Q: What does DFT (r2SCAN) give for the neutral N vacancy (VN) (site 6 of 6) in Al$_{3}$GaN$_{3}$P (Cm) (32-atom cell, from the pure elements)?
A: The E$_{form}$ is 5.2 eV.

Q: What does hybrid DFT (HSE06) give for Cu$_{4}$Zr$_{6}$ScY (I4mm)?
A: The Debye temperature (elastic) is 321.7 K.

Q: What does hybrid DFT (HSE06) give for Sc2PtPd (Fm-3m)?
A: The computed bandgap energy is 0.0 eV.

Q: What does MACE-MPA-0 (machine-learned potential) give for CoSrSeO$_{6}$ (P312)?
A: The bulk modulus K is 96 GPa.

Q: What does DFT (LDA) give for Ga substituting for Pb in PbHgSSe (P3m1) (1 in 9) (remark: doubtful: it includes the strain energy of another functional's geometry)?
A: The energy of substitution is 0.7 eV.

Task: estimate the DFT (r2SCAN) result for MoKCs$_{2}$Br$_{3}$Cl$_{3}$ (Fmm2) (remark: doubtful).
Answer: electron effective mass 1.86 m_0

Q: What does HSE12s give for neutral Sc on the vanadium site (Sc$_{\mathrm{V}}$) in V$_{2}$ScBaO$_{8}$ (P-3m1) (36-atom cell)?
A: The net spin magnetisation per cell is 5 μ_B and the maximum atom-resolved spin moment is 1.472 μ_B.

Q: What does DFT (r2SCAN) give for Y2Fe3Si (P63/mmc) (remark: doubtful)?
A: The ΔH$_{f}$ is -0.2 eV atom⁻¹.